Calculated properties

Formula & System & Functional & Remark & Result \\
\hline
the transition state for diffusion of O into the Si/Ti-terminated C54-TiSi2(131) surface & axes a < b < c, 1.4 O atoms/nm², between its most stable site on the surface and that up to 2.15 Å deep & rev-vdW-DF2 & - & O local-mode frequency, lower of two normal to the migration path, host frozen 335 cm⁻¹; O vibrational frequency (higher of two transverse modes, frozen lattice) 526 cm⁻¹ \\
uncovered (111) face of iridium & band of the bend of CH bonded to two C and Ru (mixed with the bend of CH bonded to two C and Ir; the 2nd highest in wavenumber of 6 such; one mode per cell) at the reacting site after the step RuCp2 → Ru(C5H5)* + C5H5*, in-plane cell area of 1.0 nm² & r2SCAN+rVV10 & the product may have lower forms & contribution of the assigned motion to the band 63 % \\
α-cristobalite SiO2(101) surface with 4.9 single silanol groups/nm² & reaction O-Zr(NMe2)3* + H2 → O-ZrH(NMe2)2* + HNMe2 (co-reactant's ligand exchange; following O-H* + Zr(NMe2)4 → O-Zr(NMe2)3* + HNMe2; the grafted Zr is bonded to one O and one OH of the surface), in-plane supercell area of 1.63 nm² & r2SCAN+rVV10 & the starting surface has a lower form; charges from the smooth valence density & Bader atomic charge on the reacting Zr centre at the saddle point 2.42 e; Bader atomic charge on the reacting N centre at the saddle point -1.22 e \\
ferroelectric orthorhombic (Pca2_1) ZrO2 with 1.56% uncompensated oxygen vacancies (per O site) & epitaxially matched to polar-phase (111) at 0% in-plane biaxial strain, oriented to minimize its own energy, Zr32O63 cell & DFT-PBEsol & not checked against measurements & ΔE vs. polar Pca21 film 0.0 meV per formula unit \\
amorphous In-Ga-Zn-O (In:Ga:Zn = 1:2:1) & O atom (bonded to 2 Ga and 1 Zn; 3.07 Å from the defect) at an O vacancy (charge 0; the missing O was bonded to 1 In and 2 Ga; nearest metals Ga at 1.6 Å, In at 1.9 Å, Ga at 2.4 Å, Zn at 2.8 Å and In at 3.6 Å) & LAK on r2SCAN geometries & such values missed their lab check; a learned potential made the glass & C_Q(¹⁷O) 4.18 MHz \\
amorphous indium-zinc oxide (1:2 In:Zn) & Zn atom (with a share of the trapped electrons; neighbours O at 1.92 and 1.99 Å; nearest metal Zn at 2.43 Å; 4.69 Å from the defect) at interstitial H (charge -1; as a hydroxyl; nearest metals Zn at 2.5 Å, Zn at 2.5 Å, In at 2.7 Å, In at 2.9 Å and Zn at 3.0 Å) & DFT-r2SCAN & such values missed their lab check; a learned potential made the glass; it may ionize in a larger cell; metals trap two of the electrons, and in HSE06 such forms are almost never as stable as charge +1; includes a lasting rearrangement of the glass & nuclear quadrupole coupling constant C_Q of ⁶⁷Zn 41.1 MHz; EFG asymmetry parameter η 0.69 \\
amorphous Ga2O3 & O atom (bonded to 3 Ga; 3.12 Å from the defect) at interstitial H (charge -1; as H on metal; nearest metals Ga at 1.5 Å, Ga at 2.4 Å, Ga at 3.1 Å, Ga at 3.2 Å and Ga at 3.3 Å) & HSE06 on r2SCAN geometries & such values missed their lab check; a learned potential made the glass; usually not the lowest form at this charge & C_Q(¹⁷O) 5.49 MHz \\
Si(100)-(2×1), with one H on each dimer atom & etch step (*Si)SiI3 → *SiI + SiI2(g) (SiI2 leaving; once the site has reacted with 2 HI), 1.18 nm² cell & RPBE//r2SCAN+rVV10 & r2SCAN+rVV10 missed its lab check on barriers; may include the relief of strain in an etched pit & reverse barrier from the adsorbed products 0.74 eV \\
initially bare Si0.5Ge0.5(100), with buckled dimers (p(2×2)), after adsorbing 3.3 Cl per nm² & reaction HCl(g) → Cl(surface) + 1/2 H2(g), 1.23 nm² cell & HSE06//r2SCAN+rVV10 & r2SCAN+rVV10 missed its lab check on metals; one random arrangement of the alloy & mean ΔE_rxn from zero up to this coverage -1.46 eV \\
amorphous indium-gallium oxide (1:2 In:Ga) & O atom (bonded to 2 In and 1 Ga; to 1 In and 2 Ga without the defect; 2.71 Å from the defect) at interstitial H (charge -1; as a hydroxyl; nearest metals Ga at 2.3 Å, Ga at 2.5 Å, Ga at 2.5 Å, Ga at 2.6 Å and In at 3.0 Å) & DFT-r2SCAN & not checked against measurements; a learned potential made the glass; metals trap two of the electrons, and in HSE06 such forms are almost never as stable as charge +1; includes a lasting rearrangement of the glass; without the cell's charged background, about 0.2 eV higher per unit of positive charge; with the core hole its sign may differ & initial-state ΔBE(O 1s) vs. the O mean in the defect-free film -0.38 eV; O 1s BE shift (initial state only, same atom, defective minus pristine) -0.43 eV \\
platinum interstitial in amorphous HfO2 & for q = 0, averaged over cells with only the lowest-energy site of each counted & PBEsol on r2SCAN geometries & not checked against measurements; a learned potential made the glass; the glass settled further in some cells & solution energy referenced to bulk Pt 2.09 eV; solution energy relative to a free Pt atom -4.32 eV \\
uncovered (111) face of copper & Cl atom (in Cl4Ta; bonded to Ta, and to Cu of the surface; one of 3 alike) of the adsorbed product of the step TaCl5 → TaCl4* + Cl*, areal coverage of 1.14 per square nanometer & r2SCAN ΔSCF on r2SCAN+rVV10 geometries & its lab check passed, but had no case like this; the product may have lower forms & Cl 2p3/2 core-level binding energy relative to EF (calibrated against one experimental peak) 198.64 eV \\